DFT results

At the transition-state theory on ωB97M-V//r2SCAN+rVV10 level, the reaction Ru(tmm)(CO)3 → Ru(tmm)(CO)2* + CO (Ru(tmm)(CO)3 = tricarbonyl(trimethylenemethane)ruthenium) at a full inhibitor layer of trimethoxy(propyl)silane (bound by Si(nPr)(OMe)3 + H* → SiC5H13O2* + CH4O; 1.6 per nm²), less one molecule per cell, on amorphous Ta2O5 with 4.7 OH per nm² (1.27 nm² cell, gas at 10 Pa) (remark: not checked against measurements; an unconfirmed saddle; one patch of a glass that a learned potential made; the slab has a lower form; with estimated vibrations) shows a log10 of the rate constant of the reaction from the adsorbed state in s⁻¹ (250 °C) of -1.7.
According to r²SCAN, Be on Nb's site at the top of the slip by 1/2[1-11] on (110) in Nb in Im-3m (remark: not checked against measurements) has a segregation energy (on the site nearest the fault plane, negative if bound) of -0.171 eV and a change in the fault energy per 1% of sites (estimated for a dilute random solution) of -6.9 mJ/m².
At the HSE06 on r2SCAN geometries level, a Ga atom (neighbours O at 1.79, 1.89, 1.89 and 1.89 Å; nearest metal Ga at 2.84 Å; 4.25 Å from the defect) at an O vacancy (charge +1; the missing O was bonded to 3 Ga; nearest metals Ga at 1.8 Å, Ga at 1.9 Å, Ga at 2.7 Å, Ga at 3.4 Å and Zn at 3.4 Å) in a-GaZnO (Ga:Zn = 2:1) (remark: a learned potential made the glass; this form is never the stable one in HSE06) shows a net s spin on the atom (in its PAW sphere) of 0.004 electrons, a net p spin on the atom (in its PAW sphere) of 0.004 electrons and a net d spin on the atom (in its PAW sphere) of 0.001 electrons.
At the r2SCAN+rVV10 + spin-orbit coupling level, Ga vacancy in freestanding monolayer GaSe (remark: such values missed their lab check) shows a transition level above valence band (-1/-2) of 2.89 eV, a transition level below conduction band (-1/-2) of -0.32 eV and a transition level relative to the vacuum level (-1/-2) of -3.17 eV.
At the r²SCAN level, an isolated [110] nanowire with a diameter of 0.78 nm, made of cubic RuSi in Pm-3m (16 atoms per repeat, as Ru8Si8) shows a share of the bulk's bonds lost in the ideal cut (bonds of up to 3.03 Å) of 34 % and a share of undercoordinated atoms in the ideal cut of 88 %.
At the ωB97X-D3(BJ) level, gaseous InF3(NCMe)⁺ (doublet, cation of: (acetonitrile)trifluoroindium) shows a largest F-In-N angle of 114 degrees.
According to r2SCAN-D4/SMD//B3LYP-D4 with no outer waters, the aqueous conversion of [Mn(NH3)4(H2O)2]²⁺ (octahedral, sextet) to [Mn(NH3)4]²⁺ (tetrahedral, sextet) (balanced by liquid water) (remark: not checked against measurements) has a standard Gibbs energy change at 25 °C of 13.8 kJ/mol.
At the r2SCAN on r2SCAN+rVV10 geometries level, one NH3 molecule in organosilicate glass (SiCOH) with CH2 as a quarter of its bridges (modelled as Si32C16O48H32) (remark: not checked against measurements; the glass is a bond-switching model; in some cells a lower path may be missing, or the top is approximate, as no saddle converged, or what the saddle joins is unconfirmed) shows a barrier to permeation (highest point of the easiest path through the glass, relative to the free gas, median over 5 cells) of 0.51 eV and a barrier to diffusion (highest point of the easiest path through the glass, relative to the lowest site, median over 5 cells) of 0.80 eV.
At the r²SCAN level, In at the coincidence interface of Cu(111) with β-Si3N4(0001) (one solute atom per 0.50 nm², matched at 9:1 surface cells, rotated by 0°, Si3N4 strained by -0.3% and -0.3%) (remark: this method missed its lab check; an idealized interface, with no sites tried inside the Si3N4; the conductor would break within itself first; the fracture surfaces are metastable; includes a transfer of charge that parted faces wouldn't have) shows a Rice-Wang change in the work of separation per solute atom (negative if embrittling) (solute on the Si3N4 fracture surface) of -0.49 eV and a change in the work of separation per area (solute on the Si3N4 fracture surface) of -0.16 J/m².
According to r²SCAN, a Si dangling bond (backed by three Si, a model of the Pb1 centre) with added NH2 near the interface of Si(001)/Si4O5N2 system (1.1 Å into the Si from interface 2) (remark: one site in one model; this method missed its lab check) has a N-H bond length (charge state 0) of 1.005 Å, a harmonic N-H stretch wavenumber (charge state 0) of 3633 cm-1, an anharmonic N-H stretch wavenumber (charge state 0) of 3490 cm-1, a harmonic N-D stretch wavenumber (charge state 0) of 2654 cm-1 and an anharmonic N-D stretch wavenumber (charge state 0) of 2577 cm-1.
According to PBE0-D3(BJ)//ωB97X-D3(BJ), gaseous SF2Cl (name: chlorodifluorosulfur) (remark: not checked against measurements) has a vertical ionization energy of 10.36 eV, a vertical electron affinity of 2.17 eV and an anion vertical detachment energy of 3.82 eV.
According to scalar-relativistic ωB97M-V, the isolated neutral Se–Pd diatomic system (lowest electronic state found, head-on collision, by centre-of-mass energy) (remark: not checked against measurements) has a distance of closest approach (at 1000 eV) of 0.641 Å and a distance of closest approach (at 3000 eV) of 0.4612 Å.
At the GGA-PBEsol level, polar o-HfO2 with 6.25% of the cations replaced by C (stress-free, one quasi-random Hf30C2O64 cell) (remark: not checked against measurements) shows a mean optical permittivity of 4.97.
According to r2SCAN with semicore states, an In atom (bonded to 4 O at 2.02 to 2.12 Å) in amorphous oxide with a metal composition of In:Ga:Zn = 2:2:1 (defect-free, quenched sample 3) (remark: such values missed their lab check, which had only other elements; a learned potential made the glass) has a quadrupole coupling C_Q of ¹¹⁵In of 373 MHz.
According to RPBE//rev-vdW-DF2, Al(CH3) adsorbed on Pt(111) (remark: the same calculation in rev-vdW-DF2 missed its lab check) has a formation energy (against Al(s), CH4(g) and H2(g)) of -1.54 eV.
At the r2SCAN with semicore states level, an O atom (bonded to 2 In and 2 Ga at 1.94 to 2.34 Å) in a-InGaO (In:Ga = 1:1) (defect-free, quenched sample 2) (remark: such values missed their lab check; a learned potential made the glass) shows a quadrupole coupling C_Q of ¹⁷O of 2.15 MHz.
According to HISS, a-InGaZnO (In:Ga:Zn = 10:1:1) with one O atom replaced by Cl (mean over sites) (remark: a learned potential made the glass; not checked against measurements; the sites that gave a value needn't be typical) has a reaction energy of filling the O vacancy (negative if favourable) (from ½Cl2, charge 0 when empty and +1 when filled, Fermi level at the conduction band minimum) of -1.83 eV and a reaction energy of filling the O vacancy (negative if favourable) (from ½Cl2, charge +2 when empty and +1 when filled, Fermi level at the conduction band minimum) of -2.10 eV.
At the r2SCAN+rVV10//rev-vdW-DF2 level, the reaction WF6* + SiCl3* → WF5* + SiCl3F* on Si-terminated tetragonal WSi2(112) (remark: the same calculation in rev-vdW-DF2 missed its lab check; a much lower path may exist; further bonds break past the saddle) shows an activation barrier from the separately adsorbed reactants of 2.11 eV.
According to HSE06 ΔSCF, an O atom (bonded to 1 Ga at 1.84 Å and 2 In at 2.12 to 2.14 Å; 1.3 Å into the amorphous InGaZnO4 from the interface) in a stack of amorphous SiO2 on amorphous InGaZnO4 (remark: atoms' shifts narrowly missed their lab check; one small model of the interface) has a core-level O 1s binding-energy shift (relative to the mean line inside the amorphous InGaZnO4) of -0.23 eV.
According to optB88-vdW//r2SCAN+rVV10, the reaction [C2H3O2]* + Ta(NMe2)5 → NMe2* + [C2H3O2]Ta(NMe2)4* (Ta(NMe2)5 = pentakis(dimethylamido)tantalum) at a full inhibitor layer of acetic acid (bound by AcOH → C2H3O2* + ½ H2; 7.4 per nm²), less one molecule per cell, on bare W(110) (1.48 nm² cell) (remark: not checked against measurements; from a constrained structure, not a true saddle) has a transition-state energy (relative to the separated reactants) of 7.38 eV and an activation barrier (from the adsorbed state) of 8.18 eV.
At the GGA-PBEsol level, the iron interstitial (Fe_i) in beta-Ga2O3 in C2/m (charge +1, 3 unpaired electrons) (remark: rough, as an atom is too loosely held to be harmonic) shows a stretching force constant between Fe and O (the nearest O) of 17.7 eV/Å², a stretching force constant between Fe and O (the 2nd nearest O) of 8.6 eV/Å², a stretching force constant between Fe and O (the 3rd nearest O) of 5.3 eV/Å² and a stretching force constant between Fe and Ga (the nearest Ga) of 6.3 eV/Å².
According to r2SCAN ΔSCF on r2SCAN+rVV10 geometries, a C atom (bonded to 2 F and C; one of 2 alike) of gaseous hexafluorobutadiene (C4F6) (isolated molecule) has a core-level C 1s binding energy (from the vacuum level, calibrated to one measured line) of 296.10 eV, a core-level C 1s binding-energy shift (relative to C bonded to 4 H in gaseous CH4) of 5.26 eV, an initial-state part of the C 1s shift (relative to C bonded to 4 H in gaseous CH4) of 6.24 eV and a final-state (screening) part of the C 1s shift (relative to C bonded to 4 H in gaseous CH4) of -0.98 eV.
According to transition-state theory on HSE06-D3(BJ)//r2SCAN+rVV10 (no better than guessing on published processes), the initial uptake of HfCl4 with no inhibitor on Si0.5Ge0.5(100)-(2×1), with one H on each dimer atom versus amorphous SiO2 with 4.1 OH per nm² (precursor at 10 Pa) (remark: r2SCAN+rVV10 missed its lab check on sticking probabilities; first steps on ideal surfaces, not a film's selectivity; one patch of a glass that a learned potential made; the limits are for a further step that takes 1 s or no time; the slab has a lower form; this approach missed its lab check on selectivity) has a lower limit of log10 of the uptake rate on H-terminated SiGe over that on SiO2 (150 °C) of -12.2, a lower limit of log10 of the uptake rate on H-terminated SiGe over that on SiO2 (250 °C) of -10.5, a lower limit of log10 of the uptake rate on H-terminated SiGe over that on SiO2 (350 °C) of -9.3, a upper limit of log10 of the uptake rate on H-terminated SiGe over that on SiO2 (150 °C) of -9.9, a upper limit of log10 of the uptake rate on H-terminated SiGe over that on SiO2 (250 °C) of -8.9 and a upper limit of log10 of the uptake rate on H-terminated SiGe over that on SiO2 (350 °C) of -8.1.
According to r2SCAN+rVV10, wurtzite AlN with Zn on 25% of the cation sites and V on 12.5% of the cation sites (stress-free, one quasi-random Al30Zn12V6N48 cell, uniform polarization reversal through the layered hexagonal structure) has a mean travel of the anions relative to the cations of 1.205 Å and an effective charge of an anion over its travel of -2.99 e.